Computed values

r2SCAN predicts that AuAlS2 (P6_3/mmc) has a mean electron effective mass of 0.32 electron masses.

r2SCAN+rVV10 gives Fr5HBr4 (I4/mmm) a mean electron effective mass of 0.52 electron masses.

r2SCAN+rVV10 gives Cs2SnSb2S6 (P-3) a mean electron effective mass of 0.55 electron masses.

r2SCAN predicts that Ac3ScP2N6 (P-3m1) has a mean electron effective mass of 0.69 electron masses.